DFT results

Q: What does MACE-MPA-0 (machine-learned potential) give for sodium lithium bismuth oxide (NaLiBi2O6) in R3?
A: The volume is 13.1 Å³/atom.

Task: estimate the MACE-MPA-0 (machine-learned potential) result for Al2B2N3As in P-6m2 (remark: doubtful: it includes the strain energy of another functional's geometry).
Answer: formation energy -0.07 eV/atom

Task: estimate the PET-OMat-S (machine-learned potential) result for HfZrN in Cmmm (-1% uniaxial strain along [010]) (remark: without LO-TO splitting).
Answer: highest zone-center phonon 503 cm-1

Task: estimate the r2SCAN result for Ru2Rh intermetallic in Cmcm (uniaxial strain ∥ [100]: -2.4%).
Answer: volume 13.4 Å³/atom

Task: estimate the PBE result for GeO6Si2 in C222 (uniaxial strain ∥ [001]: +0.8%).
Answer: longest distance from O to its first shell of neighbours 1.745 Å and mean transverse strain -0.340 %

Task: estimate the LDA result for BiGeS4Sb in R3m.
Answer: volume 22.2 Å³/atom

Q: What does r²SCAN+D3(BJ)-ATM give for hafnium zirconium tin nitride (Hf2ZrSn3N8) in P1?
A: The calculated smallest direct gap is 1.615 eV.

Q: What does SCAN give for TaNbAl4 intermetallic in P2?
A: The density of states within about 0.4 eV of the Fermi level is 0.548 states/eV per atom.

Task: estimate the PBE result for GaAlSe3 in Cm.
Answer: calculated band gap 0.76 eV

Task: estimate the GFN1-xTB (tight binding) result for InGaN2 in P3m1.
Answer: lowest optical phonon at the zone centre (negative if imaginary) 78.80 cm⁻¹

Q: What does PBEsol give for ilmenite CdO3Sn?
A: The density is 7.097 g/cm³, the mean distance to the nearest neighbour is 2.095 Å, the lattice constant a is 5.493 Å, the lattice constant c is 14.99 Å and the shortest distance from Sn to another atom is 2.062 Å.
In the lab, it shows a = 5.454, c = 14.968 Å (ilmenite). In the lab, CdO3Sn (perovskite type, Pnma) shows a density of 7.615 g/cm³ (X-ray cell volume).

Task: estimate the PBE+D3(BJ) result for a sheet of Cl3Ga4N3 (uniaxial strain εxx = +2%, x ∥ shortest lattice vector).
Answer: hole mass (harmonic mean over directions) 2.209 m_e